First-principles data

## clean Ru(0001) surface, reaction [C6H12BO2]* + Ru(tmm)(CO)3 → [C6H12BO2]Ru(tmm)(CO)2* + CO (Ru(tmm)(CO)3 = tricarbonyl(trimethylenemethane)ruthenium) at a full inhibitor layer of pinacolborane (bound by HBpin → BC6H12O2* + ½ H2; 2.5 per nm²), 1.57 nm² cell
r²SCAN+rVV10 results
remark: not checked against measurements; a structure isn't fully relaxed; from a constrained structure, not a true saddle
TS energy relative to separated reactants: 2.79 eV
E_TS − E_IS, with the adsorbed state as initial state (IS): 3.29 eV

## bare TiN(100) surface, reaction [C8H17S]* + Ru(EtCp)2 → EtCp* + [C8H17S]Ru(EtCp) (Ru(EtCp)2 = bis(ethylcyclopentadienyl)ruthenium) at a full inhibitor layer of 1-octanethiol (bound by OctSH → C8H17S* + ½ H2; 5.6 per nm²), 1.78 nm² cell
rev-vdW-DF2//r²SCAN+rVV10 results
remark: not checked against measurements; from a constrained structure, not a true saddle; its electronic state is in doubt
E_TS − E_IS, with the adsorbed state as initial state (IS): 13.46 eV

## clean W(110) surface, HfI4 adsorbed on a full inhibitor layer of aniline (bound by aniline → C6H6N* + ½ H2; 2.7 per nm²), less one molecule per cell,, 1.48 nm² cell, gas at 10 Pa
transition-state theory on rev-vdW-DF2//r²SCAN+rVV10 results
remark: not checked against measurements; with estimated vibrations
common logarithm of the fraction of sites occupied by the intact molecule at equilibrium at 250 °C, disregarding reactions: 0.0

## a-HfO2 slab with 6.7 surface OH per nm², tetrakis(dimethylamido)hafnium adsorbed on a full inhibitor layer of 1-octanethiol (bound by OctSH + OH* → C8H17S* + H2O; 4.2 per nm²), 1.19 nm² cell
transition-state theory on r²SCAN+rVV10 results
remark: not checked against measurements; one patch of a glass that a learned potential made; with estimated vibrations
common logarithm of k_des in s⁻¹ for the molecularly adsorbed species leaving intact at 150 °C: 12.5

## SiOCH, modeled as methylated amorphous SiO2 with 2.8 Si-CH3 and 1.4 OH per nm², reaction C10H23Si* + H2 → C10H24Si + H* at a full inhibitor layer of (dimethylamino)dimethyl(octyl)silane (bound by SiMe2(nOct)(NMe2) + H* → SiC10H23* + C2H7N; 0.7 per nm²), 1.45 nm² cell, gas at 10 Pa
transition-state theory on ωB97M-V//r²SCAN+rVV10 results
remark: r2SCAN+rVV10 missed its lab check on layers' densities and losses; crowded by its periodic images; one patch of a glass that a learned potential made; the slab may have a lower form
activation energy of the reaction from the adsorbed state, from the local Arrhenius slope at 250 °C: 2.75 eV
log10(k/s⁻¹) from the adsorbed state at 250 °C: -15.5
log10(k_−1/s⁻¹) for the reverse step at 250 °C: -4.2
log10 of the reactive sticking coefficient at 250 °C: -28.4

## clean Cu(111) surface, reaction Ru(PhEt)(Et-chd) → Ru(Et-chd)* + PhEt* (Ru(PhEt)(Et-chd) = (1-ethyl-1,4-cyclohexadiene)(ethylbenzene)ruthenium), 1.48 nm² cell
r²SCAN+rVV10 results
remark: the saddle may be that of another motion
smallest of the 6 scissile ruthenium–carbon bond distances at the transition state: 2.15 Å
longest ruthenium–carbon distance in the transition state among the 6 such bonds broken in the reaction: 3.14 Å
lower bound on the imaginary frequency along the reaction coordinate at the transition state: 42 cm-1

## bare Mo(110), reaction C5H13O2Si* + H2 → C5H14O2Si + H* at a full inhibitor layer of trimethoxy(propyl)silane (bound by Si(nPr)(OMe)3 → SiC5H13O2* + CH2O* + ½ H2; 2.0 per nm²), 1.54 nm² cell, gas at 10 Pa
transition-state theory on rev-vdW-DF2//r²SCAN+rVV10 results
remark: r2SCAN+rVV10 missed its lab check on layers' densities and losses; a lower path may exist; an unconfirmed saddle; the saddle may be that of another motion; with estimated vibrations
activation energy of the reaction from the adsorbed state, from the local Arrhenius slope at 250 °C: 1.06 eV
log10(k/s⁻¹) from the adsorbed state at 250 °C: 0.0
log10(k_−1/s⁻¹) for the reverse step at 250 °C: 0.3
log10 of the reactive sticking coefficient at 250 °C: -11.6

## β-Si3N4(0001) terminated with 6.0 Cl/nm² and 6.0 NH/nm², reaction Cl* + HfCp(NMe2)3 → NMe2* + Hf(C5H5)Cl(NMe2)2 (HfCp(NMe2)3 = (cyclopentadienyl)tris(dimethylamido)hafnium), 1.50 nm² cell
rev-vdW-DF2//r²SCAN+rVV10 results
remark: r2SCAN+rVV10 missed its lab check on barriers
E_TS − E_IS, with the adsorbed state as initial state (IS): 2.68 eV
TS energy relative to separated reactants: 2.15 eV